We ran BEEF-vdW on Mn2Co21B6 (No. 225) and found that its DOS within ~0.4 eV of E_F is 1.208 states/eV per atom, its spin polarization P close to the Fermi level is -36.89 % and its maximum spin magnetic moment on a single atom is 3.050 μ_B.
When As_Ta in 2H-TaS2 (1 in every 8 substituted) is calculated with HISS (remark: doubtful: the cells may differ in a second way, such as a distortion that only some of them made, so their differences needn't come from the stated change), the DOS within ~0.4 eV of E_F is 0.286 states/eV per atom.
When ScAg2Sb (No. 123) is calculated with r2SCAN, the DOS within ~0.4 eV of E_F is 0.280 states/eV per atom.
We ran r2SCAN on Zr_Ti (14-fold site) in HfTi3Al2 (No. 164) (with 5.56% zirconium) and found that its DOS within ~0.4 eV of E_F is 0.917 states/eV per atom.
When Mn_Sc (next to 3 In, 3 Sb and 2 Sc) in Sc10In3Sb3 (No. 189) (1 in every 20 substituted) is calculated with PBEsol, the DOS within ~0.4 eV of E_F is 0.875 states/eV per atom, the spin polarization P close to the Fermi level is -0.58 %, the total spin magnetic moment of the cell is 2.84 μ_B and the maximum spin magnetic moment on a single atom is 3.380 μ_B.
When Ta3Sn (No. 223) is calculated with SG4, the DOS within ~0.4 eV of E_F is 1.002 states/eV per atom.
We ran HLE17 on neutral N_i in Hf5CrN6 (No. 10) (24 atoms/cell) and found that its DOS within ~0.4 eV of E_F is 0.330 states/eV per atom, its spin polarization P close to the Fermi level is 21.33 %, its total spin magnetic moment of the cell is 6.41 μ_B and its maximum spin magnetic moment on a single atom is 3.244 μ_B.
When a neutral Mo-on-Se antisite (site 1 of 4) in WTiMo2Se8 (Imm2) (24-atom cell) is calculated with r²SCAN+rVV10 (remark: doubtful: the cells may differ in a second way, such as a distortion that only some of them made, so their differences needn't come from the stated change), the DOS within ~0.4 eV of E_F is 0.254 states/eV per atom.
We ran PBEsol on a neutral Te vacancy (next to 1 Ga and 5 In) in In5Ga3Te8 (I4/mmm) (32-atom cell) and found that its DOS within ~0.4 eV of E_F is 0.407 states/eV per atom.
We ran r²SCAN+rVV10 on Pt substituting for Ni in Sc3NiAu2 (P4/mmm) (1 in 4) and found that its DOS within ~0.4 eV of E_F is 0.685 states/eV per atom.
When La_W (14-fold site) in W (No. 223) (1 in every 32 substituted) is calculated with SCAN, the DOS within ~0.4 eV of E_F is 0.495 states/eV per atom.
We ran HSE06 on Pb_V in L12 VCo3 (1 in every 8 substituted) and found that its DOS within ~0.4 eV of E_F is 0.297 states/eV per atom.
We ran MN15-L on Ga_Ir in IrAl3 (No. 194) (with 12.5% gallium) (remark: doubtful) and found that its DOS within ~0.4 eV of E_F is 0.268 states/eV per atom.
When a neutral Y-on-Zn antisite in Y3ZnGa2 (P-3m1) (36-atom cell) is calculated with r2SCAN, the DOS within ~0.4 eV of E_F is 0.658 states/eV per atom.
We ran rMS-RPBEl on As_P (next to 2 Pd and 2 Si) in PdSi2P3 (No. 44) (1 in every 15 substituted) and found that its DOS within ~0.4 eV of E_F is 0.133 states/eV per atom.
We ran r²SCAN+rVV10 on Sb substituting for Si (4-fold site) in Sr2Pd4ZnSi3 (P-4m2) (1 in 12) and found that its DOS within ~0.4 eV of E_F is 0.458 states/eV per atom.